According to r2SCAN+rVV10, the reaction AlMe3 → C3H8Al* + H* (by C-H scission; AlMe3 = trimethylaluminium) at a full inhibitor layer of butanethiol (bound by BuSH → C4H9* + S* + ½ H2; 2.7 per nm²) on bare W(110) (1.48 nm² cell) (remark: the inhibitors move aside, over an unknown barrier) has a reacting C···H separation at the transition state of 1.39 Å, a reacting H···W separation at the transition state of 2.02 Å and a reacting C···W separation at the transition state of 2.64 Å. According to r2SCAN+rVV10, the reaction Hf(NMe2)4 → C8H23HfN4* + H* (by C-H scission; Hf(NMe2)4 = tetrakis(dimethylamido)hafnium) at a full inhibitor layer of 3-hexyne (bound by hexyne → C6H9* + ½ H2; 3.2 per nm²) on bare Ru(0001) (1.57 nm² cell) has a reacting C···H separation at the transition state of 1.73 Å, a reacting H···Ru separation at the transition state of 2.95 Å and a reacting C···Ru separation at the transition state of 3.96 Å. According to r2SCAN+rVV10, the reaction CoCp2 → C10H9Co* + H* (by C-H scission; CoCp2 = bis(cyclopentadienyl)cobalt) at a full inhibitor layer of acetylacetone (enol) (bound by Hacac → C5H7O2* + ½ H2; 2.7 per nm²) on bare Cu(111) surface (1.48 nm² cell) (remark: the inhibitors move aside, over an unknown barrier) has a reacting C···H separation at the transition state of 1.63 Å, a reacting H···Cu separation at the transition state of 1.57 Å and a reacting C···Cu separation at the transition state of 2.40 Å.